Relaxed structures from a DFT study of Al(N(CH3)2)(iPr-amd) adsorbed on Al/Cu-terminated η2-CuAl(001) (axes b < c < a)

They can include metastable forms and reference structures, such as a clean host or a free molecule. Learned potentials proposed many of the starting structures, and made any amorphous part.

A slab (Al73C10Cu66H23N3), relaxed in rev-vdW-DF2 with the first 96 atoms held:
175
Lattice="12.7364 0 0 -3.9308 11.6078 0 0 0 30" pbc="T T F"
Al 2.988 1.012 6
Al 9.356 1.012 6
Cu 0.957 2.48 6.026
Cu 7.325 2.48 6.026
Al 1.677 4.881 6
Al 8.045 4.881 6
Cu -0.354 6.35 6.026
Cu 6.015 6.35 6.026
Al 0.367 8.75 6
Al 6.735 8.75 6
Cu -1.664 10.219 6.026
Cu 4.704 10.219 6.026
Al 0.236 0.08 6.053
Al 6.604 0.08 6.053
Al -1.074 3.949 6.053
Al 5.294 3.949 6.053
Al -2.385 7.819 6.053
Al 3.984 7.819 6.053
Cu 3.058 3.192 7.314
Cu 9.426 3.192 7.314
Cu 1.748 7.061 7.314
Cu 8.116 7.061 7.314
Cu 0.438 10.931 7.314
Cu 6.806 10.931 7.314
Cu 5.284 1.789 7.399
Cu 11.652 1.789 7.399
Cu 3.973 5.659 7.399
Cu 10.341 5.659 7.399
Cu 2.663 9.528 7.399
Cu 9.031 9.528 7.399
Al 0.909 2.464 8.638
Al 7.277 2.464 8.638
Al -0.401 6.334 8.638
Al 5.967 6.334 8.638
Al -1.711 10.203 8.638
Al 4.657 10.203 8.638
Al 3.487 1.181 8.86
Al 9.855 1.181 8.86
Al 2.177 5.05 8.86
Al 8.545 5.05 8.86
Al 0.866 8.919 8.86
Al 7.235 8.919 8.86
Al 4.754 3.767 9.083
Al 11.123 3.767 9.083
Al 3.444 7.636 9.083
Al 9.812 7.636 9.083
Al 2.134 11.505 9.083
Al 8.502 11.505 9.083
Cu 1.69 0.572 10.321
Cu 8.059 0.572 10.321
Cu 0.38 4.442 10.321
Cu 6.748 4.442 10.321
Cu -0.93 8.311 10.321
Cu 5.438 8.311 10.321
Cu 2.605 3.039 10.406
Cu 8.974 3.039 10.406
Cu 1.295 6.908 10.406
Cu 7.663 6.908 10.406
Cu -0.015 10.777 10.406
Cu 6.353 10.777 10.406
Al 3.986 1.35 11.72
Al 10.354 1.35 11.72
Al 0.37 2.282 11.668
Al 6.738 2.282 11.668
Cu 4.707 3.75 11.694
Cu 11.075 3.75 11.694
Al 2.676 5.219 11.72
Al 9.044 5.219 11.72
Al -0.941 6.151 11.668
Al 5.427 6.151 11.668
Cu 3.397 7.62 11.694
Cu 9.765 7.62 11.694
Al 1.366 9.088 11.72
Al 7.734 9.088 11.72
Al -2.251 10.02 11.668
Al 4.117 10.02 11.668
Cu 2.086 11.489 11.694
Cu 8.455 11.489 11.694
Cu 1.75 0.593 12.982
Cu 8.119 0.593 12.982
Cu 0.44 4.462 12.982
Cu 6.808 4.462 12.982
Cu -0.87 8.331 12.982
Cu 5.498 8.331 12.982
Cu 2.666 3.059 13.067
Cu 9.034 3.059 13.067
Cu 1.355 6.928 13.067
Cu 7.723 6.928 13.067
Cu 0.045 10.798 13.067
Cu 6.413 10.798 13.067
Al 4.659 3.734 14.305
Al 11.028 3.734 14.305
Al 3.349 7.604 14.305
Al 9.717 7.604 14.305
Al 2.039 11.473 14.305
Al 8.407 11.473 14.305
Al 0.83 2.442 14.525
Al 5.909 6.312 14.546
Al 7.224 2.444 14.554
Al -0.46 6.319 14.553
Al -1.741 10.171 14.579
Al 4.603 10.185 14.559
Al 0.823 8.878 14.749
Al 3.412 1.186 14.783
Al 9.791 1.16 14.784
Al 2.106 5.027 14.78
Al 8.473 5.031 14.785
Al 7.176 8.896 14.777
Cu 5.43 1.843 16.062
Cu 11.814 1.844 16.097
Cu 4.12 5.715 16.069
Cu 10.49 5.704 16.075
Cu 2.811 9.584 16.08
Cu 9.193 9.575 16.094
Cu 1.224 0.373 16.154
Cu 7.563 0.409 16.194
Cu -0.097 4.285 16.174
Cu 6.274 4.28 16.175
Cu 4.959 8.148 16.168
Cu -1.417 8.154 16.201
Al 3.99 3.517 17.147
Al 10.328 3.499 17.131
Al 2.669 7.377 17.147
Al 9.029 7.361 17.141
Al 1.298 11.23 17.136
Al 7.683 11.227 17.079
Cu 0.698 8.86 17.238
Cu 3.323 1.136 17.294
Cu 9.674 1.121 17.3
Al 1.354 2.614 17.27
Al 7.674 2.6 17.345
Cu 2.015 4.997 17.303
Cu 8.372 4.99 17.309
Al 0.016 6.48 17.325
Al 6.37 6.468 17.333
Cu 7.055 8.852 17.286
Al 5.05 10.333 17.347
Al -1.367 10.274 17.538
Al 2.456 0.798 19.457
N -1.712 10.456 19.53
H 8.894 10.512 19.516
H 12 1.491 19.618
H 5.083 3.21 19.797
H -0.146 3.95 19.788
H 9.587 8.913 19.859
C -3.02 9.997 20.034
H 0.343 10.104 19.976
H 5.667 0.78 20.24
H -0.715 8.694 20.21
H 10.933 3.506 20.267
C -0.652 9.791 20.324
N 1.08 1.655 20.533
C -0.739 3.406 20.539
C -0.362 1.92 20.567
C 4.914 3.38 20.874
H 4.14 4.154 20.978
N 3.221 1.576 21.054
H -3.105 10.191 21.118
C 5.569 0.991 21.319
H 5.852 3.766 21.302
C 2.026 2.114 21.366
H -0.756 10.049 21.393
C 4.506 2.064 21.548
H -0.605 3.896 21.514
H 10.572 1.301 21.598
H 11.884 0.103 21.676
C 11.661 1.177 21.703
H 6.548 1.334 21.683
H 5.311 0.056 21.836
H 1.829 4.138 22.027
C 1.826 3.124 22.456
H 4.425 2.238 22.638
H 11.95 1.565 22.692
H 0.864 2.978 22.958
H 2.63 3.065 23.199

A slab (Al73C10Cu66H23N3), relaxed in rev-vdW-DF2 with the first 96 atoms held:
175
Lattice="12.7364 0 0 -3.9308 11.6078 0 0 0 30" pbc="T T F"
Al 2.988 1.012 6
Al 9.356 1.012 6
Cu 0.957 2.48 6.026
Cu 7.325 2.48 6.026
Al 1.677 4.881 6
Al 8.045 4.881 6
Cu -0.354 6.35 6.026
Cu 6.015 6.35 6.026
Al 0.367 8.75 6
Al 6.735 8.75 6
Cu -1.664 10.219 6.026
Cu 4.704 10.219 6.026
Al 0.236 0.08 6.053
Al 6.604 0.08 6.053
Al -1.074 3.949 6.053
Al 5.294 3.949 6.053
Al -2.385 7.819 6.053
Al 3.984 7.819 6.053
Cu 3.058 3.192 7.314
Cu 9.426 3.192 7.314
Cu 1.748 7.061 7.314
Cu 8.116 7.061 7.314
Cu 0.438 10.931 7.314
Cu 6.806 10.931 7.314
Cu 5.284 1.789 7.399
Cu 11.652 1.789 7.399
Cu 3.973 5.659 7.399
Cu 10.341 5.659 7.399
Cu 2.663 9.528 7.399
Cu 9.031 9.528 7.399
Al 0.909 2.464 8.638
Al 7.277 2.464 8.638
Al -0.401 6.334 8.638
Al 5.967 6.334 8.638
Al -1.711 10.203 8.638
Al 4.657 10.203 8.638
Al 3.487 1.181 8.86
Al 9.855 1.181 8.86
Al 2.177 5.05 8.86
Al 8.545 5.05 8.86
Al 0.866 8.919 8.86
Al 7.235 8.919 8.86
Al 4.754 3.767 9.083
Al 11.123 3.767 9.083
Al 3.444 7.636 9.083
Al 9.812 7.636 9.083
Al 2.134 11.505 9.083
Al 8.502 11.505 9.083
Cu 1.69 0.572 10.321
Cu 8.059 0.572 10.321
Cu 0.38 4.442 10.321
Cu 6.748 4.442 10.321
Cu -0.93 8.311 10.321
Cu 5.438 8.311 10.321
Cu 2.605 3.039 10.406
Cu 8.974 3.039 10.406
Cu 1.295 6.908 10.406
Cu 7.663 6.908 10.406
Cu -0.015 10.777 10.406
Cu 6.353 10.777 10.406
Al 3.986 1.35 11.72
Al 10.354 1.35 11.72
Al 0.37 2.282 11.668
Al 6.738 2.282 11.668
Cu 4.707 3.75 11.694
Cu 11.075 3.75 11.694
Al 2.676 5.219 11.72
Al 9.044 5.219 11.72
Al -0.941 6.151 11.668
Al 5.427 6.151 11.668
Cu 3.397 7.62 11.694
Cu 9.765 7.62 11.694
Al 1.366 9.088 11.72
Al 7.734 9.088 11.72
Al -2.251 10.02 11.668
Al 4.117 10.02 11.668
Cu 2.086 11.489 11.694
Cu 8.455 11.489 11.694
Cu 1.75 0.593 12.982
Cu 8.119 0.593 12.982
Cu 0.44 4.462 12.982
Cu 6.808 4.462 12.982
Cu -0.87 8.331 12.982
Cu 5.498 8.331 12.982
Cu 2.666 3.059 13.067
Cu 9.034 3.059 13.067
Cu 1.355 6.928 13.067
Cu 7.723 6.928 13.067
Cu 0.045 10.798 13.067
Cu 6.413 10.798 13.067
Al 4.659 3.734 14.305
Al 11.028 3.734 14.305
Al 3.349 7.604 14.305
Al 9.717 7.604 14.305
Al 2.039 11.473 14.305
Al 8.407 11.473 14.305
Al 7.216 2.441 14.546
Al -1.799 10.186 14.515
Al 4.594 10.18 14.536
Al 0.851 2.449 14.553
Al -0.429 6.3 14.575
Al 5.914 6.318 14.562
Al 3.418 1.152 14.779
Al 9.784 1.157 14.784
Al 2.132 5.008 14.754
Al 8.484 5.023 14.776
Al 0.788 8.925 14.807
Al 7.168 8.903 14.781
Cu 2.81 9.584 16.048
Cu 5.428 1.844 16.073
Cu 11.8 1.836 16.073
Cu 4.118 5.718 16.082
Cu 10.498 5.71 16.085
Cu -1.381 8.126 16.143
Cu 9.191 9.585 16.09
Cu 1.214 0.419 16.177
Cu 7.586 0.415 16.176
Cu -0.108 4.288 16.194
Cu 6.266 4.28 16.172
Cu 4.941 8.149 16.195
Al 3.967 3.513 17.14
Al 10.347 3.501 17.147
Al 2.588 7.364 17.121
Al 8.987 7.359 17.062
Al 7.736 11.246 17.168
Al 1.392 11.255 17.183
Cu 3.327 1.125 17.294
Cu 9.693 1.128 17.306
Al 1.324 2.614 17.324
Al 7.686 2.602 17.33
Cu 1.989 5.006 17.25
Cu 8.368 4.984 17.288
Al 6.359 6.467 17.349
Cu 7.06 8.865 17.294
Al -1.268 10.344 17.259
Al 5.078 10.354 17.299
Cu 0.706 8.891 17.351
Al -0.109 6.418 17.536
H -2.279 7.642 19.398
N -0.449 6.567 19.517
Al 0.553 8.274 19.616
H 4.075 8.787 19.601
H 10.267 5.887 19.668
H 3.401 6.285 19.898
C -1.855 6.769 19.92
H -2.32 10.117 19.889
H 1.131 5.223 19.977
H 3.556 0.238 20.077
H -0.5 4.52 20.109
C 0.099 5.432 20.29
C 4.179 8.867 20.696
H 5.231 8.661 20.946
C 3.568 6.437 20.978
H -1.922 6.954 21.007
H 3.95 9.906 20.979
C -2.358 10.141 20.992
N 1.845 8.182 21.073
C 3.49 0.157 21.175
H 4.626 6.214 21.184
N -0.051 9.32 21.157
H -2.786 9.192 21.341
H -3.038 10.957 21.276
H 0.086 5.657 21.372
C 3.239 7.871 21.384
H 2.814 0.95 21.531
H 2.946 5.714 21.526
H 4.492 0.346 21.589
C -0.968 10.382 21.576
C 1.121 9.075 21.764
H 3.384 7.954 22.477
H -1.066 10.347 22.679
H 2.4 10.434 22.823
C 1.588 9.722 23.035
H 0.778 10.263 23.535
H 1.988 8.965 23.723

A slab (Al73C10Cu66H23N3), relaxed in rev-vdW-DF2 with the first 96 atoms held:
175
Lattice="12.7364 0 0 -3.9308 11.6078 0 0 0 30" pbc="T T F"
Al 2.988 1.012 6
Al 9.356 1.012 6
Cu 0.957 2.48 6.026
Cu 7.325 2.48 6.026
Al 1.677 4.881 6
Al 8.045 4.881 6
Cu -0.354 6.35 6.026
Cu 6.015 6.35 6.026
Al 0.367 8.75 6
Al 6.735 8.75 6
Cu -1.664 10.219 6.026
Cu 4.704 10.219 6.026
Al 0.236 0.08 6.053
Al 6.604 0.08 6.053
Al -1.074 3.949 6.053
Al 5.294 3.949 6.053
Al -2.385 7.819 6.053
Al 3.984 7.819 6.053
Cu 3.058 3.192 7.314
Cu 9.426 3.192 7.314
Cu 1.748 7.061 7.314
Cu 8.116 7.061 7.314
Cu 0.438 10.931 7.314
Cu 6.806 10.931 7.314
Cu 5.284 1.789 7.399
Cu 11.652 1.789 7.399
Cu 3.973 5.659 7.399
Cu 10.341 5.659 7.399
Cu 2.663 9.528 7.399
Cu 9.031 9.528 7.399
Al 0.909 2.464 8.638
Al 7.277 2.464 8.638
Al -0.401 6.334 8.638
Al 5.967 6.334 8.638
Al -1.711 10.203 8.638
Al 4.657 10.203 8.638
Al 3.487 1.181 8.86
Al 9.855 1.181 8.86
Al 2.177 5.05 8.86
Al 8.545 5.05 8.86
Al 0.866 8.919 8.86
Al 7.235 8.919 8.86
Al 4.754 3.767 9.083
Al 11.123 3.767 9.083
Al 3.444 7.636 9.083
Al 9.812 7.636 9.083
Al 2.134 11.505 9.083
Al 8.502 11.505 9.083
Cu 1.69 0.572 10.321
Cu 8.059 0.572 10.321
Cu 0.38 4.442 10.321
Cu 6.748 4.442 10.321
Cu -0.93 8.311 10.321
Cu 5.438 8.311 10.321
Cu 2.605 3.039 10.406
Cu 8.974 3.039 10.406
Cu 1.295 6.908 10.406
Cu 7.663 6.908 10.406
Cu -0.015 10.777 10.406
Cu 6.353 10.777 10.406
Al 3.986 1.35 11.72
Al 10.354 1.35 11.72
Al 0.37 2.282 11.668
Al 6.738 2.282 11.668
Cu 4.707 3.75 11.694
Cu 11.075 3.75 11.694
Al 2.676 5.219 11.72
Al 9.044 5.219 11.72
Al -0.941 6.151 11.668
Al 5.427 6.151 11.668
Cu 3.397 7.62 11.694
Cu 9.765 7.62 11.694
Al 1.366 9.088 11.72
Al 7.734 9.088 11.72
Al -2.251 10.02 11.668
Al 4.117 10.02 11.668
Cu 2.086 11.489 11.694
Cu 8.455 11.489 11.694
Cu 1.75 0.593 12.982
Cu 8.119 0.593 12.982
Cu 0.44 4.462 12.982
Cu 6.808 4.462 12.982
Cu -0.87 8.331 12.982
Cu 5.498 8.331 12.982
Cu 2.666 3.059 13.067
Cu 9.034 3.059 13.067
Cu 1.355 6.928 13.067
Cu 7.723 6.928 13.067
Cu 0.045 10.798 13.067
Cu 6.413 10.798 13.067
Al 4.659 3.734 14.305
Al 11.028 3.734 14.305
Al 3.349 7.604 14.305
Al 9.717 7.604 14.305
Al 2.039 11.473 14.305
Al 8.407 11.473 14.305
Al 7.219 2.442 14.547
Al -1.79 10.18 14.525
Al 0.85 2.45 14.552
Al -0.43 6.302 14.578
Al 5.913 6.316 14.559
Al 4.604 10.182 14.554
Al 2.133 5.008 14.749
Al 3.416 1.158 14.78
Al 9.783 1.161 14.785
Al 8.486 5.027 14.777
Al 0.791 8.924 14.784
Al 7.171 8.898 14.784
Cu 5.43 1.845 16.069
Cu 11.8 1.835 16.075
Cu 4.122 5.715 16.079
Cu 10.504 5.706 16.095
Cu 2.809 9.581 16.062
Cu 9.194 9.583 16.098
Cu 1.214 0.416 16.174
Cu 7.585 0.411 16.174
Cu -0.107 4.285 16.201
Cu 6.269 4.279 16.168
Cu -1.396 8.112 16.154
Cu 4.942 8.147 16.194
Al 3.98 3.507 17.147
Al 10.339 3.492 17.141
Al 2.609 7.361 17.137
Al 8.994 7.358 17.079
Al 7.707 11.237 17.131
Al 1.371 11.256 17.149
Cu 2.008 4.991 17.238
Cu 3.326 1.128 17.303
Cu 9.683 1.121 17.308
Al 1.327 2.611 17.324
Al 7.68 2.599 17.333
Cu 8.366 4.982 17.285
Al 6.36 6.464 17.347
Cu 0.703 8.875 17.296
Cu 7.053 8.86 17.3
Al 5.053 10.339 17.345
Al -1.266 10.352 17.269
Al -0.057 6.405 17.539
N -0.4 6.587 19.53
H 10.205 6.642 19.516
Al -0.162 8.537 19.46
H 9.381 9.229 19.618
H 1.165 0.08 19.785
H 2.469 10.949 19.815
H 10.898 5.044 19.86
C -1.708 6.128 20.034
H 1.654 6.234 19.978
H 0.596 4.823 20.207
C 0.659 5.92 20.324
H 3.049 8.514 20.253
H 8.314 11.244 20.264
N -1.539 9.394 20.533
C -3.359 11.144 20.536
C -2.982 9.659 20.567
C 2.296 11.115 20.892
H 5.453 0.281 20.995
H -1.794 6.322 21.118
N 0.6 9.312 21.059
C 2.946 8.723 21.331
H 3.232 11.499 21.326
H 0.553 6.176 21.393
C -0.595 9.851 21.369
H 0.706 0.028 21.511
H 7.953 9.037 21.596
C 1.884 9.797 21.559
H 9.269 7.843 21.681
C 9.041 8.917 21.703
H 3.925 9.064 21.699
H 2.686 7.787 21.845
H 3.139 0.267 22.031
C -0.797 10.861 22.459
H 9.327 9.309 22.692
H 1.8 9.967 22.65
H -1.761 10.715 22.959
H 0.005 10.801 23.205

A slab (Al73C10Cu66H23N3), relaxed in rev-vdW-DF2 with the first 96 atoms held:
175
Lattice="12.7364 0 0 -3.9308 11.6078 0 0 0 30" pbc="T T F"
Al 2.988 1.012 6
Al 9.356 1.012 6
Cu 0.957 2.48 6.026
Cu 7.325 2.48 6.026
Al 1.677 4.881 6
Al 8.045 4.881 6
Cu -0.354 6.35 6.026
Cu 6.015 6.35 6.026
Al 0.367 8.75 6
Al 6.735 8.75 6
Cu -1.664 10.219 6.026
Cu 4.704 10.219 6.026
Al 0.236 0.08 6.053
Al 6.604 0.08 6.053
Al -1.074 3.949 6.053
Al 5.294 3.949 6.053
Al -2.385 7.819 6.053
Al 3.984 7.819 6.053
Cu 3.058 3.192 7.314
Cu 9.426 3.192 7.314
Cu 1.748 7.061 7.314
Cu 8.116 7.061 7.314
Cu 0.438 10.931 7.314
Cu 6.806 10.931 7.314
Cu 5.284 1.789 7.399
Cu 11.652 1.789 7.399
Cu 3.973 5.659 7.399
Cu 10.341 5.659 7.399
Cu 2.663 9.528 7.399
Cu 9.031 9.528 7.399
Al 0.909 2.464 8.638
Al 7.277 2.464 8.638
Al -0.401 6.334 8.638
Al 5.967 6.334 8.638
Al -1.711 10.203 8.638
Al 4.657 10.203 8.638
Al 3.487 1.181 8.86
Al 9.855 1.181 8.86
Al 2.177 5.05 8.86
Al 8.545 5.05 8.86
Al 0.866 8.919 8.86
Al 7.235 8.919 8.86
Al 4.754 3.767 9.083
Al 11.123 3.767 9.083
Al 3.444 7.636 9.083
Al 9.812 7.636 9.083
Al 2.134 11.505 9.083
Al 8.502 11.505 9.083
Cu 1.69 0.572 10.321
Cu 8.059 0.572 10.321
Cu 0.38 4.442 10.321
Cu 6.748 4.442 10.321
Cu -0.93 8.311 10.321
Cu 5.438 8.311 10.321
Cu 2.605 3.039 10.406
Cu 8.974 3.039 10.406
Cu 1.295 6.908 10.406
Cu 7.663 6.908 10.406
Cu -0.015 10.777 10.406
Cu 6.353 10.777 10.406
Al 3.986 1.35 11.72
Al 10.354 1.35 11.72
Al 0.37 2.282 11.668
Al 6.738 2.282 11.668
Cu 4.707 3.75 11.694
Cu 11.075 3.75 11.694
Al 2.676 5.219 11.72
Al 9.044 5.219 11.72
Al -0.941 6.151 11.668
Al 5.427 6.151 11.668
Cu 3.397 7.62 11.694
Cu 9.765 7.62 11.694
Al 1.366 9.088 11.72
Al 7.734 9.088 11.72
Al -2.251 10.02 11.668
Al 4.117 10.02 11.668
Cu 2.086 11.489 11.694
Cu 8.455 11.489 11.694
Cu 1.75 0.593 12.982
Cu 8.119 0.593 12.982
Cu 0.44 4.462 12.982
Cu 6.808 4.462 12.982
Cu -0.87 8.331 12.982
Cu 5.498 8.331 12.982
Cu 2.666 3.059 13.067
Cu 9.034 3.059 13.067
Cu 1.355 6.928 13.067
Cu 7.723 6.928 13.067
Cu 0.045 10.798 13.067
Cu 6.413 10.798 13.067
Al 4.659 3.734 14.305
Al 11.028 3.734 14.305
Al 3.349 7.604 14.305
Al 9.717 7.604 14.305
Al 2.039 11.473 14.305
Al 8.407 11.473 14.305
Al 0.832 2.421 14.515
Al 5.902 6.31 14.535
Al 7.223 2.443 14.554
Al -0.442 6.34 14.576
Al -1.766 10.176 14.552
Al 4.598 10.176 14.553
Al 3.413 1.163 14.781
Al 9.794 1.155 14.781
Al 2.118 4.997 14.807
Al 8.477 5.038 14.777
Al 0.805 8.928 14.752
Al 7.162 8.894 14.783
Cu 4.124 5.702 16.048
Cu 5.434 1.829 16.076
Cu 11.816 1.837 16.09
Cu -0.088 4.311 16.142
Cu 10.498 5.71 16.084
Cu 2.815 9.565 16.081
Cu 9.176 9.576 16.071
Cu 1.22 0.4 16.176
Cu 7.584 0.402 16.175
Cu 6.271 4.272 16.175
Cu -1.413 8.133 16.195
Cu 4.949 8.137 16.193
Al 10.307 3.479 17.065
Al 2.597 7.327 17.117
Al 1.357 11.223 17.142
Al 4.013 3.509 17.182
Al 9.042 7.375 17.158
Cu 0.691 8.836 17.248
Al 7.729 11.235 17.157
Cu 3.328 1.123 17.297
Cu 9.686 1.111 17.299
Al 1.35 2.617 17.26
Al 7.675 2.592 17.343
Cu 8.374 4.989 17.288
Al 6.395 6.469 17.295
Cu 7.068 8.86 17.301
Al -1.291 10.332 17.322
Al 5.066 10.332 17.335
Cu 2.032 4.972 17.351
Al -0.12 6.44 17.535
H -1.095 4.147 19.4
N -0.3 6.117 19.516
Al 1.534 5.372 19.615
H 4.637 7.1 19.59
H 10.42 5.423 19.666
H 0.37 2.161 19.9
C -1.292 5.1 19.92
H 2.582 8.681 19.883
H 0.132 8.146 19.975
H 2.964 1.974 20.086
H -1.588 7.709 20.106
C -0.558 7.351 20.288
C 4.771 7.106 20.685
H 5.482 7.91 20.928
C 0.356 2.123 21.004
H -1.233 4.914 21.007
H 5.22 6.143 20.972
C 2.811 8.668 20.962
N 2.501 6.236 21.07
C 2.865 2.001 21.183
N 1.689 4.179 21.161
H 3.516 9.489 21.161
H 0.314 1.063 21.292
H -0.561 2.615 21.354
H -0.432 7.165 21.369
C 3.421 7.33 21.374
H 2.812 0.962 21.543
H 1.879 8.868 21.512
H 3.776 2.462 21.595
C 1.606 2.78 21.584
C 2.47 5.088 21.765
H 3.588 7.359 22.467
H 1.509 2.751 22.687
H 4.31 4.797 22.829
C 3.232 4.865 23.038
H 2.92 3.944 23.54
H 3.085 5.71 23.723
